{"compound": "(11-20) PtK2Si2 surface", "space_group": "P-3m1", "system": "t_film = 11.5 Å", "method": "GGA-PBE", "remark": "doubtful: the cells may differ in a second way, such as a distortion that only some of them made, so their differences needn't come from the stated change", "surface energy σ [J/m²]": 0.15}
{"compound": "(100) Zr4CP4 surface", "space_group": "I4/mmm", "system": "t_film = 4.6 Å", "method": "PET-MAD-S 1.6 (machine-learned potential)", "surface energy σ [J/m²]": 0.81}
{"compound": "Al2AsSb", "space_group": "R3m", "system": "(11-20) surface, 8.5 Å film", "method": "GGA-PBE", "surface energy σ [J/m²]": 0.54}
{"compound": "(11-20) SnGe2SeTe2 surface", "space_group": "P3m1", "system": "t_film = 8.4 Å", "method": "PW91", "remark": "doubtful: it includes the strain energy of another functional's geometry", "surface energy σ [J/m²]": 0.22}
{"compound": "α-quartz SiO2", "space_group": "P3221", "system": "(0001) surface, 9.1 Å film", "expt.": "SiO2 (quartz, P3121): mean surface energy 0.78 J/m² (powder)", "method": "PBEsol+D3(BJ)", "remark": "doubtful: it includes the strain energy of another functional's geometry", "surface energy σ [J/m²]": 2.43}
{"compound": "(100) LiSiNO surface", "space_group": "Pca2_1", "system": "t_film = 10.5 Å", "method": "GGA-PBEsol", "remark": "doubtful: it includes the strain energy of another functional's geometry", "surface energy σ [J/m²]": 1.65}
{"compound": "(001) cubic RhSi surface", "space_group": "P2_13", "system": "t_film = 4.7 Å", "method": "CHGNet 0.3.0+D3(BJ) (machine-learned potential)", "surface energy σ [J/m²]": 1.29}
{"compound": "(110) HgY surface", "space_group": "Pm-3m", "system": "t_film = 15.6 Å", "method": "optB88-vdW", "remark": "doubtful: it includes the strain energy of another functional's geometry", "surface energy σ [J/m²]": 1.05}